DFT results

Formula  Symmetry  System  Theory  Remark  Result
HCOOH* dissociation to COOH* and H* on Ru(0001) with 1.9 preadsorbed methylcyclopentadienyl groups per nm²  -  cell cross-section 1.59 nm^2  harmonic transition-state theory on RPBE//rev-vdW-DF2  any barrier to entering the layer is left out  log10 of the reaction probability per collision from the gas (300 °C, if the layer doesn't block it) -7.9
amorphous In-Zn oxide (In:Zn = 1:5)  -  O atom (bonded to 2 In and 2 Zn; 3.80 Å from the defect) at interstitial H (charge -1; as a hydroxyl; nearest metals Zn at 2.4 Å, Zn at 2.4 Å, Zn at 2.7 Å, Zn at 2.7 Å and Zn at 3.0 Å)  HSE06 on r2SCAN geometries  such values missed their lab check; a learned potential made the glass; it may ionize in a larger cell; metals trap two of the electrons, and in HSE06 such forms are almost never as stable as charge +1; includes a lasting rearrangement of the glass  quadrupole coupling C_Q of ¹⁷O -2.59 MHz
amorphous indium-gallium oxide (1:2 In:Ga)  -  In atom (bonded to 6 O at 2.14 to 2.23 Å), quenched sample no. 5, free of defects  r2SCAN with semicore states  such values missed their lab check, which had only other elements; a learned potential made the glass  quadrupole coupling C_Q of ¹¹⁵In -143 MHz
zirconium silicide (ZrSi₂)  Cmcm, #63  tungsten diffusion by exchange with a vacancy, substitutional on the Zr site, bound to V_Zr, lattice parameters c < a < b, chemical-potential bounds set by elemental phases or spontaneous vacancies, no competing compounds  optB86b-vdW on r2SCAN geometries  the same calculation in r2SCAN missed its lab check; an upper bound; diffusion in real samples may be far faster  activation energy of diffusion with equilibrium vacancies (Zr-rich) 7.78 eV; activation energy of diffusion with equilibrium vacancies (Si-rich) 5.77 eV
wurtzite Al0.67Sc0.33N with Ca on 4.17% of the cation sites and Hf on 4.17% of the cation sites  -  stress-free, one quasi-random Al28Sc16Hf2Ca2N48 cell  r2SCAN+rVV10  -  volume per cation site 23.86 Å³; c/a ratio 1.513; mean internal parameter u 0.3985
anatase TiO2  I41/amd  Cu on Ti's site, net spin 4 μB at charge +1 and 3 μB at charge 0  HISS  the same atoms are lower as another defect; such values missed their lab check  relaxation energy (charge +1, from the geometry of charge 0) 1.37 eV; Huang Rhys factor (charge +1, from the geometry of charge 0) 32; effective phonon energy (charge +1, along the +1/0 configuration coordinate) 38 meV; relaxation energy (charge 0, from the geometry of charge +1) 1.19 eV; Huang Rhys factor (charge 0, from the geometry of charge +1) 26; effective phonon energy (charge 0, along the +1/0 configuration coordinate) 40 meV
gas-phase reaction In(CH₃)₃ + HBr → In(CH₃)₂Br + CH₄  -  -  transition-state theory with Eckart tunneling on r2SCAN-D4//ωB97X-D3(BJ)  the same calculation in ωB97M-V missed its lab check on rates  log10 of the rate constant in cm³ molecule⁻¹ s⁻¹ (100 °C, high-pressure limit) -11.7; log10 of the rate constant in cm³ molecule⁻¹ s⁻¹ (200 °C, high-pressure limit) -12.0; log10 of the rate constant in cm³ molecule⁻¹ s⁻¹ (300 °C, high-pressure limit) -12.2; log10 of the rate constant in cm³ molecule⁻¹ s⁻¹ (400 °C, high-pressure limit) -12.3
wurtzite OZn  -  bismuth on the zinc site (Bi_Zn), q = +1  r2SCAN + T-matrix  not checked against measurements; the defect's scattering is probably a little low; a charged defect's resonance can depend on the cell's size  lowest resonant phonon-scattering frequency (sharp or broad, from the scattering phase shifts) 1.4 THz
wurtzite-structure GaN containing 25 at.% zinc and 25 at.% germanium relative to total cations  -  fully relaxed, single Ga₂₄Zn₁₂Ge₁₂N₄₈ SQS, single domain  r2SCAN+rVV10  this method missed its lab check  piezoelectric constant d33 2.6 pm/V; piezoelectric constant d31 -1.4 pm/V; piezoelectric constant d15 -3.3 pm/V; piezoelectric constant d33,f of a clamped film (along c) 1.84 pm/V
wurtzite GaN  -  lithium on the gallium site adjacent to zinc on the gallium site (Li_Ga–Zn_Ga), charge -1, spin 1, about Cs symmetry, nucleus: Ga with 4 N at 1.90 to 1.95 Å, 1.95 Å from the atom with the most spin, mean of 2 alike  DD-PBE0 on HSE06 geometries  the isotropic part lacks core polarization  isotropic ⁶⁹Ga hyperfine coupling a -48.5 MHz; axial ⁶⁹Ga hyperfine coupling b (A∥ = a + 2b) 0.74 MHz
Al2Sc  Fd-3m  free-standing 0.65 nm thick (111) film, 5 atomic layers, both faces Al-terminated and cut 1.64 Å above the next Sc layer  RPBE on rescaled r2SCAN geometries  -  density of states at the Fermi level 0.591 states/(eV atom)
amorphous In-Zn oxide (In:Zn = 1:2)  -  O atom (bonded to 2 In and 1 Zn at 2.00 to 2.12 Å), defect-free, quenched sample 7  LAK on r2SCAN geometries  such values missed their lab check; a learned potential made the glass; the sign means little, as η is near 1  quadrupole coupling C_Q of ¹⁷O 2.95 MHz
clean β-Si₃N₄(0001) slab  -  Ru atom (bonded to 7 C, and to N and Si of the surface) of intact adsorbed RuCp2, adsorbed at a surface density of 0.67 × 10¹⁴ per cm²  PBEsol ΔSCF on r2SCAN+rVV10 geometries  its lab check passed, but had no case like this; the surface is metastable, as it has a lower form; partly dissociated, with a bond stretched by over 18%; its calibration, in a metal, may not carry over; less sure, as electrons probably drifted into a level that the hole pulls down; less sure for a transition metal in a compound  core-level Ru 3d5/2 binding energy (from the vacuum level of the adsorbate-free surface, calibrated to one measured line) 286.44 eV
gallium phosphide (GaP)  F4̄3m, #216  Cu interstitial at the P-core Lomer dislocation, Burgers vector 1/2⟨110⟩, line along ⟨110⟩, glide plane (001), core structure: 5/7 ring, one defect per 15.4 Å of line  r2SCAN meta-GGA  this method missed its lab check in Si; may be much too strong, as the cell's other dislocations add to the shear; the crystal between the cell's cores is strongly sheared  binding energy to the dislocation (positive if they attract, charge 0) 0.67 eV
one fluorine atom introduced into the amorphous Ta₃₆Si₁₄N₅₀ structure  -  single cell, lowest-energy site, Ta neighbors at 2.22, 2.35, 2.40 and 2.56 Å, no ZPE  RPBE on rescaled r2SCAN geometries  not checked against measurements; a cell of the glass isn't fully settled; a most stable site has a host atom moved to another place, and a lower one may have been missed; a learned potential made the glass  solution energy at the most stable site (per atom, from F2 gas) -3.18 eV
O₂(ads) on Rh(211) precovered with cyclopentadienyl (Cp) groups at 1.7 per nm²  -  cell cross-section 1.78 nm^2  r2SCAN+rVV10//rev-vdW-DF2  the same calculation in rev-vdW-DF2 missed its lab check on clean surfaces; it may split as it lands; the search may have missed a lower arrangement of the layer; the slab's lower magnetic state isn't used  adsorption energy (negative if bound) -2.33 eV